We ran GGA-PBEsol on the band of the bend of OH bonded to Si (the higher in wavenumber of 2 such; 3 modes per cell) at the reacting site after the step O-H* + HfCl4 → O-HfCl3* + HCl on α-quartz SiO$_2$(0001) surface with 9.7 geminal silanols/nm² (1.4 nm² cell) (remark: not checked against measurements; the product may have lower forms; rough, from few k-points) and found that its IR intensity per cell summed over both in-plane directions is 180 km/mol. When the band of the antisymmetric Si-H stretch of SiH2 bonded to Cl and Ge (one mode per cell) at the reacting site after the step SiH3Cl(g) → SiH2Cl* + H* (at neighbouring atoms of two dimers in one row (bare Si and bare Ge)) on Si(001)-2×1 surface without adsorbates (2.4 nm² cell) is calculated with r2SCAN+rVV10 (remark: not checked against measurements; the product may have lower forms), the IR intensity per cell with the field normal to the surface is 0.3 km/mol.